{"formula": "SrPtAs (strontium platinum arsenide)", "sg": "No. 109", "xc": "r²SCAN", "imaginary dielectric function ε_2 (interband only) at 3 eV": 6.0, "imaginary dielectric function ε_2 (interband only) at 5 eV": 5.2}
{"formula": "Cu2AuZnAl", "sg": "P21/m", "xc": "r²SCAN", "bare conduction-electron plasma energy E_p [eV]": 6.90, "lowest unscreened intraband plasma energy over electric-field directions [eV]": 6.75, "lowest plasmon excitation energy [eV]": 12.66, "Q_LSP (−ε′/ε″) at 633 nm": 1.5, "fraction of incident sunlight absorbed by an opaque specimen [%]": 23, "daylight transmission at 10 nm thickness [%]": 36}
{"formula": "intermetallic Pd9PtGa2", "sg": "No. 123", "xc": "r²SCAN", "imaginary dielectric function ε_2 (interband only) at 3 eV": 12, "imaginary dielectric function ε_2 (interband only) at 5 eV": 6.1}
{"formula": "CaLuF5", "sg": "C2/c", "xc": "HSE", "theoretical bandgap energy [eV]": 9.39}
{"formula": "Cr3(P2O7)2", "sg": "No. 2", "xc": "r2SCAN+U", "average Bader charge of Cr [e]": 1.86, "average Bader charge of P [e]": 3.90, "average Bader charge of O [e]": -1.51}
{"formula": "intermetallic NaSrPd4", "sg": "No. 216", "xc": "r²SCAN", "shortest Pd–Pd distance [Å]": 2.71, "distance between the nearest sodium and palladium atoms [Å]": 3.19, "distance between the nearest strontium and palladium atoms [Å]": 3.19}
{"formula": "Sr3Rh6Bi5", "sg": "Pmmn", "xc": "r²SCAN", "resistivity–mean free path product along the worst axis [×10⁻¹⁶ Ω m²]": 73.3}
{"formula": "intermetallic MgCu3Al2", "sg": "No. 123", "xc": "r²SCAN", "stiffness matrix element C11 [GPa]": 128, "stiffness matrix element C12 [GPa]": 97.1, "stiffness matrix element C13 [GPa]": 97.0, "stiffness matrix element C33 [GPa]": 136, "stiffness matrix element C44 [GPa]": 97.7, "stiffness matrix element C66 [GPa]": 79.2}
{"formula": "Ra2ZnTeO6", "sg": "No. 225", "xc": "r2SCAN shifted to the HSE06 gap", "589 nm absorption coefficient due to k-conserving transitions [per μm]": 0.00, "ideal solar cell efficiency η (thickness L = 0.5 μm, direct absorption) [%]": 9.9}
{"formula": "PdGeSb", "sg": "No. 14", "xc": "r²SCAN", "C_abs/V of a small sphere in water (400–700 nm) [μm²/μm³]": 8.9, "C_abs/V of a small sphere in water (700–1350 nm) [μm²/μm³]": 2.9}
{"formula": "ThFe4As12 (thorium iron arsenide)", "sg": "No. 204", "xc": "r²SCAN", "heat of formation [eV/atom]": -0.34}
{"formula": "intermetallic Sc2Co3Sn", "sg": "No. 194", "xc": "r²SCAN", "imaginary dielectric function ε_2 (interband only) at 3 eV": 12, "imaginary dielectric function ε_2 (interband only) at 5 eV": 7.8}
{"formula": "Cu5SnAs (copper tin arsenide)", "sg": "No. 123", "xc": "r²SCAN", "imaginary dielectric function ε_2 (interband only) at 0.5 eV": 59, "imaginary dielectric function ε_2 (interband only) at 0.75 eV": 39, "imaginary dielectric function ε_2 (interband only) at 1 eV": 22, "imaginary dielectric function ε_2 (interband only) at 1.25 eV": 16, "imaginary dielectric function ε_2 (interband only) at 1.5 eV": 13, "imaginary dielectric function ε_2 (interband only) at 2 eV": 12}
{"formula": "Ba3AgSi2O8", "sg": "No. 12", "xc": "r²SCAN", "maximum integrated spin magnetization within an atomic sphere [μ_B]": 0.43}
{"formula": "MgSiAsP", "sg": "No. 24", "xc": "r²SCAN", "n-type DOS effective mass [m₀]": 0.35, "effective conduction band density of states (300 K) [cm⁻³]": 5.3e+18, "splitting between the lowest and second-lowest conduction bands [eV]": 1.04, "m_h* [m₀]": 0.49, "density of states effective mass of holes [m₀]": 0.48, "valence band effective density of states N_v at 300 K [cm⁻³]": 8.3e+18}
{"formula": "HfPoS", "sg": "No. 156", "xc": "r2SCAN+rVV10", "C_abs/V of a small sphere in water (400–700 nm) [μm²/μm³]": 19, "C_abs/V of a small sphere in water (700–1350 nm) [μm²/μm³]": 3.0}
{"formula": "CoRuGaGe (cobalt ruthenium gallium germanide)", "sg": "No. 216", "xc": "r²SCAN", "imaginary dielectric function ε_2 (interband only) at 3 eV": 13, "imaginary dielectric function ε_2 (interband only) at 5 eV": 6.5}
{"formula": "SrThS3 (strontium thorium sulfide)", "sg": "No. 62", "xc": "r2SCAN+rVV10", "splitting of the top two valence bands [eV]": 0.04}
{"formula": "La2NiIr4As3 (lanthanum nickel iridium arsenide)", "sg": "No. 115", "xc": "r²SCAN", "average Bader charge of La [e]": 1.62, "average Bader charge of Ni [e]": 0.10, "average Bader charge of Ir [e]": -0.76, "average Bader charge of As [e]": -0.10}
{"formula": "intermetallic CaIr2Zn3", "sg": "No. 63", "case": "Ir-193 Moessbauer spectrometry", "xc": "r²SCAN", "δ_IS (Ir, rel. to Ir metal) [mm/s]": 0.01}
{"formula": "intermetallic BaZnGa", "sg": "No. 64", "xc": "r²SCAN", "cell volume per atom [Å³ per atom]": 28.7}
{"formula": "CeFeI6 (cerium iron iodide)", "sg": "No. 162", "xc": "r2SCAN+U+rVV10", "n-type DOS effective mass [m₀]": 19, "effective conduction band density of states (300 K) [cm⁻³]": 2.2e+21, "gap to the next-higher conduction band in the same spin channel [eV]": 0.03, "m_h* [m₀]": 1.4, "density of states effective mass of holes [m₀]": 1.9, "valence band effective density of states N_v at 300 K [cm⁻³]": 6.6e+19}
{"formula": "Fe2AlO4 (iron aluminum oxide)", "sg": "No. 119", "xc": "r2SCAN+U", "heat of formation [eV/atom]": -2.19}
{"formula": "C10H16Ag2Br4N4", "sg": "No. 14", "xc": "r2SCAN+rVV10", "distance between the nearest carbon and hydrogen atoms [Å]": 1.08, "distance between the nearest carbon and nitrogen atoms [Å]": 1.33, "distance between the nearest hydrogen and bromine atoms [Å]": 2.67, "distance between the nearest silver and bromine atoms [Å]": 2.68}
{"formula": "LaY3Sb4 (lanthanum yttrium antimonide)", "sg": "No. 65", "xc": "r2SCAN+rVV10", "D(E_F) [per eV per atom]": 0.10}
{"formula": "ZnIn2SeS3", "sg": "No. 10", "xc": "r2SCAN+rVV10", "Zn-site V_zz [×10²¹ V/m²]": -1.04, "Zn quadrupolar asymmetry parameter η_Q": 0.56, "size of the Zn NMR quadrupolar coupling C_Q [MHz]": 3.07, "highest NQR transition frequency for Zn [MHz]": 0.872, "Se-site V_zz [×10²¹ V/m²]": 16.5, "Se quadrupolar asymmetry parameter η_Q": 0.68}
{"formula": "MnNiRuSn", "sg": "F-43m", "xc": "r²SCAN", "imaginary dielectric function ε_2 (interband only) at 0.5 eV": 27, "imaginary dielectric function ε_2 (interband only) at 0.75 eV": 13, "imaginary dielectric function ε_2 (interband only) at 1 eV": 12, "imaginary dielectric function ε_2 (interband only) at 1.25 eV": 16, "imaginary dielectric function ε_2 (interband only) at 1.5 eV": 19, "imaginary dielectric function ε_2 (interband only) at 2 eV": 18}
{"formula": "Sr2YWO6 (strontium yttrium tungsten oxide)", "sg": "No. 14", "xc": "r2SCAN+U", "stiffness matrix element C11 [GPa]": 231, "stiffness matrix element C12 [GPa]": 126, "stiffness matrix element C13 [GPa]": 99.8, "stiffness matrix element C22 [GPa]": 215, "stiffness matrix element C23 [GPa]": 86.4, "stiffness matrix element C33 [GPa]": 229}
{"formula": "Ba5P9 (barium phosphide)", "sg": "No. 43", "xc": "r2SCAN+rVV10", "resistivity–mean free path product along the worst axis [×10⁻¹⁶ Ω m²]": 230}
{"formula": "Rb2ScNpSe4", "sg": "P2/m", "xc": "r2SCAN+rVV10", "distance between the nearest scandium and selenium atoms [Å]": 2.76, "distance between the nearest neptunium and selenium atoms [Å]": 2.92, "distance between the nearest rubidium and selenium atoms [Å]": 3.34}
{"formula": "C14H16F2O2", "sg": "No. 2", "xc": "r2SCAN+rVV10", "F 2p orbital occupancy per atom": 5.3, "occupied F 2p band centre relative to the VBM [eV]": -5.20}
{"formula": "EuHfS3 (europium hafnium sulfide)", "sg": "No. 62", "xc": "r²SCAN", "shear elastic modulus [GPa]": 42.9, "E-modulus [GPa]": 109, "Poisson's coefficient ν": 0.27, "density ρ [g/cm^3]": 6.28, "modulus of hydrostatic compression [GPa]": 76.3, "universal anisotropy index A^U": 0.43}